* bare Cu(100), ordered monolayer of the thiol C6H6S (R-SH → RS* + ½ H2, R = phenyl), 5.26 molecules per nm², 2 per cell: BEEF-vdW on rev-vdW-DF2 geometries (remark: not checked against measurements) work function of the unfunctionalized surface 4.74 eV
* bare Ta(110), ordered monolayer of the phosphonic acid C12H27O3P (R-PO(OH)2 → RPO3H* + ½ H2, R = dodecyl), 3.72 molecules per nm², 2 per cell: optB88-vdW on rev-vdW-DF2 geometries (remark: not checked against measurements; noisy by about 0.05 eV) work function of the unfunctionalized surface 4.98 eV
* clean silver (111) surface, ordered monolayer of the thiol C6H5F9S (R-SH → RS* + ½ H2, R = 1H,1H,2H,2H-perfluorohexyl), grafting density 3.47 molecules/nm², 1 per simulation cell: optB88-vdW on rev-vdW-DF2 geometries (remark: not checked against measurements; noisy by about 0.05 eV) work function of the unfunctionalized surface 4.77 eV
* clean ruthenium (0001) surface, ordered monolayer of the alkyne C20H38 (R-C≡CH → RCC* + ½ H2, R = octadecyl), grafting density 5.29 molecules/nm², 1 per simulation cell: optB88-vdW on rev-vdW-DF2 geometries (remark: not checked against measurements; noisy by about 0.05 eV) work function of the unfunctionalized surface 5.31 eV
* clean molybdenum (110) surface, ordered monolayer of the thiol C12H26S (R-SH → RS* + ½ H2, R = dodecyl), grafting density 4.77 molecules/nm², 1 per simulation cell: optB88-vdW on rev-vdW-DF2 geometries (remark: not checked against measurements; noisy by about 0.05 eV) work function of the unfunctionalized surface 4.85 eV
* clean gold (111) surface, ordered monolayer of the phosphonic acid C6H7O3P (R-PO(OH)2 → RPO3H* + ½ H2, R = phenyl), grafting density 3.43 molecules/nm², 1 per simulation cell: optB88-vdW on rev-vdW-DF2 geometries (remark: not checked against measurements; noisy by about 0.05 eV; without the herringbone reconstruction) work function of the unfunctionalized surface 5.47 eV
* clean tungsten (110) surface, ordered monolayer of the alkyne C8H6 (R-C≡CH → RCC* + ½ H2, R = phenyl), grafting density 3.54 molecules/nm², 1 per simulation cell: optB88-vdW on rev-vdW-DF2 geometries (remark: not checked against measurements; noisy by about 0.05 eV) work function of the unfunctionalized surface 5.05 eV
* bare TiN(100), ordered monolayer of the carboxylic acid C9H18O2 (R-COOH → RCOO* + ½ H2, R = octyl), 3.2 molecules per nm², 2 per cell: optB88-vdW on rev-vdW-DF2 geometries (remark: not checked against measurements; noisy by about 0.05 eV) work function of the unfunctionalized surface 3.19 eV